When C₁₀H₁₀O₇ [P1̄] is calculated with r²SCAN+rVV10, the occupation n_2p per C atom is 2.6, the normalized first moment of the occupied C 2p projected density of states about the VBM is -4.48 eV, the occupation n_1s per H atom is 0.6, the normalized first moment of the occupied H 1s projected density of states about the VBM is -5.79 eV, the occupation n_2p per O atom is 4.7 and the normalized first moment of the occupied O 2p projected density of states about the VBM is -3.31 eV. When C8H4N4S2 [P21/c] is calculated with r²SCAN+rVV10, the occupation n_2p per C atom is 2.4, the normalized first moment of the occupied C 2p projected density of states about the VBM is -6.05 eV, the occupation n_1s per H atom is 0.6, the normalized first moment of the occupied H 1s projected density of states about the VBM is -6.52 eV, the occupation n_2p per N atom is 3.3 and the normalized first moment of the occupied N 2p projected density of states about the VBM is -4.33 eV. We ran r²SCAN+rVV10 on C3H5N3O5Sr [Ima2] and found that its occupation n_2p per C atom is 1.8, its normalized first moment of the occupied C 2p projected density of states about the VBM is -6.12 eV, its occupation n_2p per O atom is 4.9, its normalized first moment of the occupied O 2p projected density of states about the VBM is -2.96 eV, its occupation n_2p per N atom is 3.9 and its normalized first moment of the occupied N 2p projected density of states about the VBM is -3.88 eV. When Sc₄AuGeC₂ [P6̄m2] is calculated with DFT (r2SCAN), the occupation n_3d per Sc atom is 1.7, the occupation n_5d per Au atom is 9.7, the occupied Au 5d band centre relative to EF is -4.95 eV, the occupation n_4s per Ge atom is 1.6, the occupied Ge 4s band centre relative to EF is -8.09 eV and the occupation n_4p per Ge atom is 3.0. When Mg₁₂AuIn₃ [P4/mmm] is calculated with DFT (r2SCAN), the occupation n_5d per Au atom is 9.8, the occupied Au 5d band centre relative to EF is -4.99 eV, the occupation n_5s per In atom is 1.7, the occupied In 5s band centre relative to EF is -5.60 eV, the occupation n_5p per In atom is 3.6 and the occupied In 5p band centre relative to EF is -2.50 eV. When La2PdPt3Al4 [P-4m2] is calculated with DFT (r2SCAN), the occupation n_5d per La atom is 2.1, the occupied La 5d band centre relative to EF is -2.59 eV, the occupation n_4f per La atom is 0.2, the occupied La 4f band centre relative to EF is -2.11 eV, the occupation n_4d per Pd atom is 9.3 and the occupied Pd 4d band centre relative to EF is -3.64 eV. When Zr₅Ga₂Sn [I4/mcm] is calculated with DFT (r2SCAN), the occupation n_5s per Sn atom is 1.3, the occupied Sn 5s band centre relative to EF is -8.00 eV, the occupation n_5p per Sn atom is 3.1 and the occupied Sn 5p band centre relative to EF is -2.66 eV. We ran DFT (r2SCAN) on La2Pt9Zn [Cmmm] and found that its occupation n_3d per Zn atom is 10 and its occupied Zn 3d band centre relative to EF is -7.16 eV.